First-principles data

Compound	Case	Method	Remark	Result
V + Lu system (two neutral atoms in free space)	zero of energy at infinitely separated atoms, lowest electronic state obtained	scalar-relativistic PBE0	not checked against measurements	energy relative to the separated atoms at R = 0.3 Å 9120.0 eV; energy relative to the separated atoms at R = 0.35 Å 6063.2 eV; energy relative to the separated atoms at R = 0.4 Å 4120.1 eV; energy relative to the separated atoms at R = 0.45 Å 2854.3 eV; energy relative to the separated atoms at R = 0.5 Å 2028.9 eV; energy relative to the separated atoms at R = 0.6 Å 1095.1 eV
W + Ir system (two neutral atoms in free space)	zero of energy at infinitely separated atoms, lowest electronic state obtained	scalar-relativistic LDA	not checked against measurements; lacks spin-orbit coupling, which matters here	energy relative to the separated atoms at R = 1.1 Å 167.5 eV; energy relative to the separated atoms at R = 1.2 Å 99.02 eV; energy relative to the separated atoms at R = 1.3 Å 56.83 eV; energy relative to the separated atoms at R = 1.4 Å 30.69 eV; energy relative to the separated atoms at R = 1.5 Å 14.60 eV; energy relative to the separated atoms at R = 1.6 Å 4.779 eV
an isolated pair of neutral Br and Ba atoms	lowest electronic state found, relative to the separate atoms	scalar-relativistic Hartree-Fock	not checked against measurements	energy relative to the separated atoms at R = 0.7 Å 967.0 eV; energy relative to the separated atoms at R = 0.8 Å 590.1 eV; energy relative to the separated atoms at R = 0.9 Å 377.3 eV; energy relative to the separated atoms at R = 1 Å 253.0 eV; energy relative to the separated atoms at R = 1.1 Å 174.6 eV; energy relative to the separated atoms at R = 1.2 Å 122.1 eV
an isolated pair of neutral Ne and Ru atoms	lowest electronic state found, relative to the separate atoms	scalar-relativistic PBE0	not checked against measurements	energy relative to the separated atoms at R = 0.2 Å 8280.2 eV; energy relative to the separated atoms at R = 0.25 Å 5119.9 eV; energy relative to the separated atoms at R = 0.3 Å 3331.9 eV; energy relative to the separated atoms at R = 0.35 Å 2279.4 eV; energy relative to the separated atoms at R = 0.4 Å 1627.6 eV; energy relative to the separated atoms at R = 0.45 Å 1193.6 eV
an isolated pair of neutral Al and Rh atoms	lowest electronic state found, relative to the separate atoms	scalar-relativistic CCSD(T)	not checked against measurements	energy relative to the separated atoms at R = 0.2 Å 10612.5 eV; energy relative to the separated atoms at R = 0.25 Å 6503.5 eV; energy relative to the separated atoms at R = 0.3 Å 4263.4 eV; energy relative to the separated atoms at R = 0.35 Å 2962.2 eV; energy relative to the separated atoms at R = 0.4 Å 2124.3 eV; energy relative to the separated atoms at R = 0.45 Å 1524.7 eV
B + As system (two neutral atoms in free space)	zero of energy at infinitely separated atoms, lowest electronic state obtained	scalar-relativistic CCSD(T)	not checked against measurements	energy relative to the separated atoms at R = 0.35 Å 972.9 eV; energy relative to the separated atoms at R = 0.4 Å 700.5 eV; energy relative to the separated atoms at R = 0.45 Å 503.0 eV; energy relative to the separated atoms at R = 0.5 Å 364.8 eV; energy relative to the separated atoms at R = 0.6 Å 201.7 eV; energy relative to the separated atoms at R = 0.7 Å 119.2 eV
Mg + Cr system (two neutral atoms in free space)	zero of energy at infinitely separated atoms, lowest electronic state obtained	scalar-relativistic Hartree-Fock	not checked against measurements	energy relative to the separated atoms at R = 1.6 Å 7.801 eV; energy relative to the separated atoms at R = 1.8 Å 4.463 eV; energy relative to the separated atoms at R = 2 Å 2.583 eV; energy relative to the separated atoms at R = 2.2 Å 1.464 eV; energy relative to the separated atoms at R = 2.4 Å 0.796 eV; energy relative to the separated atoms at R = 2.6 Å 0.409 eV
an isolated pair of neutral Sr and Ta atoms	lowest electronic state found, relative to the separate atoms	scalar-relativistic ωB97M-V	not checked against measurements	energy relative to the separated atoms at R = 0.8 Å 577.1 eV; energy relative to the separated atoms at R = 0.9 Å 358.4 eV; energy relative to the separated atoms at R = 1 Å 227.1 eV
an isolated pair of neutral Li and F atoms	lowest electronic state found, relative to the separate atoms	scalar-relativistic PBE0	not checked against measurements	energy relative to the separated atoms at R = 0.05 Å 5698.7 eV; energy relative to the separated atoms at R = 0.07 Å 3667.3 eV; energy relative to the separated atoms at R = 0.1 Å 2223.0 eV; energy relative to the separated atoms at R = 0.125 Å 1583.0 eV; energy relative to the separated atoms at R = 0.15 Å 1172.7 eV; energy relative to the separated atoms at R = 0.2 Å 690.7 eV
Pd + Re system (two neutral atoms in free space)	zero of energy at infinitely separated atoms, lowest electronic state obtained	scalar-relativistic ωB97M-V	not checked against measurements; lacks spin-orbit coupling, which matters here	energy relative to the separated atoms at R = 1.8 Å 4.618 eV; energy relative to the separated atoms at R = 2 Å 0.625 eV; energy relative to the separated atoms at R = 2.2 Å -0.907 eV
O + P system (two neutral atoms in free space)	zero of energy at infinitely separated atoms, lowest electronic state obtained	scalar-relativistic PBE0	not checked against measurements	energy relative to the separated atoms at R = 0.1 Å 9043.0 eV; energy relative to the separated atoms at R = 0.125 Å 6353.4 eV; energy relative to the separated atoms at R = 0.15 Å 4702.0 eV; energy relative to the separated atoms at R = 0.2 Å 2832.2 eV; energy relative to the separated atoms at R = 0.25 Å 1815.6 eV; energy relative to the separated atoms at R = 0.3 Å 1205.3 eV
B + Pb system (two neutral atoms in free space)	zero of energy at infinitely separated atoms, lowest electronic state obtained	scalar-relativistic Hartree-Fock	not checked against measurements; lacks spin-orbit coupling, which matters here	energy relative to the separated atoms at R = 1.4 Å 11.54 eV; energy relative to the separated atoms at R = 1.5 Å 7.441 eV; energy relative to the separated atoms at R = 1.6 Å 4.520 eV; energy relative to the separated atoms at R = 1.8 Å 0.704 eV; energy relative to the separated atoms at R = 2 Å -0.818 eV
an isolated pair of neutral Fe and Os atoms	lowest electronic state found, relative to the separate atoms	scalar-relativistic PBE0	not checked against measurements; lacks spin-orbit coupling, which matters here	energy relative to the separated atoms at R = 1 Å 132.1 eV; energy relative to the separated atoms at R = 1.1 Å 77.40 eV; energy relative to the separated atoms at R = 1.2 Å 44.52 eV; energy relative to the separated atoms at R = 1.3 Å 25.09 eV; energy relative to the separated atoms at R = 1.4 Å 13.81 eV; energy relative to the separated atoms at R = 1.5 Å 7.393 eV
N + Fe system (two neutral atoms in free space)	zero of energy at infinitely separated atoms, lowest electronic state obtained	scalar-relativistic ωB97M-V	not checked against measurements	energy relative to the separated atoms at R = 0.4 Å 747.7 eV; energy relative to the separated atoms at R = 0.45 Å 538.9 eV; energy relative to the separated atoms at R = 0.5 Å 386.7 eV; energy relative to the separated atoms at R = 0.6 Å 195.7 eV; energy relative to the separated atoms at R = 0.7 Å 101.1 eV; energy relative to the separated atoms at R = 0.8 Å 53.54 eV
an isolated pair of neutral Ca and Sr atoms	lowest electronic state found, relative to the separate atoms	scalar-relativistic LDA	not checked against measurements	energy relative to the separated atoms at R = 1.2 Å 65.25 eV; energy relative to the separated atoms at R = 1.3 Å 45.77 eV; energy relative to the separated atoms at R = 1.4 Å 32.35 eV; energy relative to the separated atoms at R = 1.5 Å 22.94 eV; energy relative to the separated atoms at R = 1.6 Å 16.39 eV; energy relative to the separated atoms at R = 1.8 Å 8.615 eV
Na + Co system (two neutral atoms in free space)	zero of energy at infinitely separated atoms, lowest electronic state obtained	scalar-relativistic LDA	not checked against measurements	energy relative to the separated atoms at R = 0.15 Å 10104.3 eV; energy relative to the separated atoms at R = 0.2 Å 5743.2 eV; energy relative to the separated atoms at R = 0.25 Å 3616.8 eV; energy relative to the separated atoms at R = 0.3 Å 2441.2 eV; energy relative to the separated atoms at R = 0.35 Å 1642.1 eV; energy relative to the separated atoms at R = 0.4 Å 1126.8 eV
B + In system (two neutral atoms in free space)	zero of energy at infinitely separated atoms, lowest electronic state obtained	scalar-relativistic ωB97M-V	not checked against measurements	energy relative to the separated atoms at R = 0.125 Å 11138.5 eV; energy relative to the separated atoms at R = 0.15 Å 8113.8 eV; energy relative to the separated atoms at R = 0.2 Å 4795.4 eV; energy relative to the separated atoms at R = 0.25 Å 3025.6 eV; energy relative to the separated atoms at R = 0.3 Å 1988.2 eV; energy relative to the separated atoms at R = 0.35 Å 1361.6 eV
Ti + W system (two neutral atoms in free space)	zero of energy at infinitely separated atoms, lowest electronic state obtained	scalar-relativistic LDA	not checked against measurements	energy relative to the separated atoms at R = 0.3 Å 9109.8 eV; energy relative to the separated atoms at R = 0.35 Å 6071.6 eV; energy relative to the separated atoms at R = 0.4 Å 4142.0 eV; energy relative to the separated atoms at R = 0.45 Å 2885.7 eV; energy relative to the separated atoms at R = 0.5 Å 2061.7 eV; energy relative to the separated atoms at R = 0.6 Å 1120.8 eV
an isolated pair of neutral Li and Tl atoms	lowest electronic state found, relative to the separate atoms	scalar-relativistic LDA	not checked against measurements; lacks spin-orbit coupling, which matters here	energy relative to the separated atoms at R = 0.7 Å 148.1 eV; energy relative to the separated atoms at R = 0.8 Å 93.58 eV; energy relative to the separated atoms at R = 0.9 Å 59.98 eV; energy relative to the separated atoms at R = 1 Å 38.97 eV; energy relative to the separated atoms at R = 1.1 Å 25.72 eV; energy relative to the separated atoms at R = 1.2 Å 17.19 eV
an isolated pair of neutral Ba atoms	lowest electronic state found, relative to the separate atoms	scalar-relativistic CCSD(T)	not checked against measurements	energy relative to the separated atoms at R = 0.9 Å 537.2 eV; energy relative to the separated atoms at R = 1 Å 362.5 eV; energy relative to the separated atoms at R = 1.1 Å 255.3 eV; energy relative to the separated atoms at R = 1.3 Å 134.8 eV; energy relative to the separated atoms at R = 1.4 Å 99.26 eV; energy relative to the separated atoms at R = 1.5 Å 72.22 eV
Mn + Fe system (two neutral atoms in free space)	zero of energy at infinitely separated atoms, lowest electronic state obtained	scalar-relativistic Hartree-Fock	not checked against measurements	energy relative to the separated atoms at R = 1.1 Å 44.01 eV; energy relative to the separated atoms at R = 1.2 Å 31.15 eV; energy relative to the separated atoms at R = 1.3 Å 23.42 eV; energy relative to the separated atoms at R = 1.4 Å 17.61 eV; energy relative to the separated atoms at R = 1.5 Å 13.18 eV; energy relative to the separated atoms at R = 1.6 Å 10.09 eV
Sc + Sb system (two neutral atoms in free space)	zero of energy at infinitely separated atoms, lowest electronic state obtained	scalar-relativistic Hartree-Fock	not checked against measurements	energy relative to the separated atoms at R = 0.25 Å 10976.1 eV; energy relative to the separated atoms at R = 0.3 Å 7141.5 eV; energy relative to the separated atoms at R = 0.35 Å 4817.1 eV; energy relative to the separated atoms at R = 0.4 Å 3384.4 eV; energy relative to the separated atoms at R = 0.45 Å 2460.5 eV; energy relative to the separated atoms at R = 0.5 Å 1841.7 eV
an isolated pair of neutral Li and Ag atoms	lowest electronic state found, relative to the separate atoms	scalar-relativistic LDA	not checked against measurements	energy relative to the separated atoms at R = 0.35 Å 830.4 eV; energy relative to the separated atoms at R = 0.4 Å 582.0 eV; energy relative to the separated atoms at R = 0.45 Å 418.2 eV; energy relative to the separated atoms at R = 0.5 Å 308.0 eV; energy relative to the separated atoms at R = 0.6 Å 177.8 eV; energy relative to the separated atoms at R = 0.7 Å 108.1 eV
Au + Hg system (two neutral atoms in free space)	zero of energy at infinitely separated atoms, lowest electronic state obtained	scalar-relativistic PBE0	not checked against measurements	energy relative to the separated atoms at R = 1 Å 379.1 eV; energy relative to the separated atoms at R = 1.1 Å 244.9 eV; energy relative to the separated atoms at R = 1.2 Å 160.0 eV; energy relative to the separated atoms at R = 1.3 Å 104.9 eV; energy relative to the separated atoms at R = 1.4 Å 69.23 eV; energy relative to the separated atoms at R = 1.5 Å 45.36 eV